WFeIr2 (P4/mmm), on the lattice of NbFeIr2 by mTASK -> net magnetic moment μ 0.48 μ_B/atom
CoNiRu6 (Cmmm) by HSE -> net magnetic moment μ 1.21 μ_B/atom
ludlockite Fe$_{4}$PbAs$_{10}$O$_{22}$, biaxial ε$_{∥}$ = -1%, (001) plane by HSE (remark: not the ground state) -> net magnetic moment μ 0.54 μ_B/atom
ZnPt$_{4}$Fe (P4/mmm, #123) by GGA-PBEsol -> net magnetic moment μ 0.60 μ_B/atom